Computed values

r²SCAN+rVV10 predicts that an α-In₂Se₃-type In₂S₃ monolayer (at +2% biaxial strain, uniform polarization reversal at fixed lattice, starting with the fourfold metal below and sixfold above, s is the path length over all atoms) (remark: not checked against measurements) has a height of the middle anion above the metals' mean at s = 0.3 Å of 0.38 Å, a height of the middle anion above the metals' mean at s = 0.6 Å of 0.36 Å, a height of the middle anion above the metals' mean at s = 0.91 Å of 0.32 Å, a height of the middle anion above the metals' mean at s = 1.22 Å of 0.27 Å, a height of the middle anion above the metals' mean at s = 1.46 Å of 0.23 Å and a height of the middle anion above the metals' mean at s = 1.84 Å of 0.14 Å.